Calculated properties

Q: What does r2SCAN+D3(BJ) give for Sc6S2Se2Te5 [C2/m, monoclinic] (at 1.5 gigapascals)?
A: The average volume per atom is 26.0 Å3/atom.